Computed values

## monocalcium dialuminate (C2/c), point defect Li_Ca
r2SCAN with HSE06 band edges results
ZPL position for electron capture by a center of charge 0: 4.90 eV
Franck–Condon shift for electron capture at charge 0: 1.30 eV
average phonon energy ⟨ħω⟩ for electron trapping at a defect of charge 0: 72 meV
lower bound on the HR factor for electron capture at charge 0: 18.0
classical electron capture barrier ΔE_b (initial charge 0): 2.49 eV
peak emission energy E_em for electron capture at charge 0 (if radiative): 3.60 eV

## lanthanum calcium oxoborate (Cm), point defect V_O, site at 0.17 0 0.08, multiplicity 2, Wyckoff letter a
DD-RSH-CAM results
remark: further charges may be stable
(-1/-2) defect level above the top of the valence band: 7.59 eV
(-1/-2) defect level below the bottom of the conduction band: 0.47 eV

## TmPtSi (Pnma), (1 0 0) surface plane, top layer half a layer of Tm, then Si, Pt, Pt, Si and 2 Tm
r²SCAN results
work function φ: 2.57 eV

## cubic diindium trioxide, Si_In-Hᵢ pair
HSE results
remark: shallow levels aren't counted
lowest-energy charge state throughout the bandgap: 2 e

## calcite-type scandium orthoborate, point defect Ge_B
r2SCAN with HSE06 band edges results
remark: further charges may be stable
zero-phonon energy for hole capture at a centre of charge -1: 4.19 eV
d_FC (hole capture, initial charge state -1): 1.43 eV
average phonon energy for hole capture in charge state -1: 66 meV
lower bound on the HR factor for hole capture at charge -1: 21.6
classical NMP hole-capture barrier (initial charge state -1): 1.33 eV
emission maximum assuming radiative hole capture by a center of charge -1: 2.76 eV

## wurtzite ZnO (P63mc), N on O's site next to a vacancy of Zn
PBE0 results
remark: N_O–v_Zn(+3) can rearrange into a lower defect; N_O–v_Zn can rearrange into a lower defect; the host may rearrange around N_O(+3)
binding energy (energy released on pairing) for N_O (q = +3) + V_Zn (q = 0) -> (N_O-V_Zn) (q = +3): 5.27 eV

## HfSiO4 (I41/amd), La on Hf's site next to La on Hf's site
HSE results
total magnetic moment in charge state +1: 3 Bohr magnetons
total magnetic moment in charge state 0: 2 Bohr magnetons
total magnetic moment in charge state -1: 1 Bohr magnetons
total magnetic moment in charge state -2: 0 Bohr magnetons

## CsTmZnTe3 (Cmcm), Cs on Tm's site, in the growth that favours it most
r2SCAN+rVV10 with HSE06 band edges results
remark: further charges may be stable
energy of formation for net charge -1 with the electron chemical potential at the VBM: 2.79 eV
energy of formation for net charge -2 with the electron chemical potential at the VBM: 3.57 eV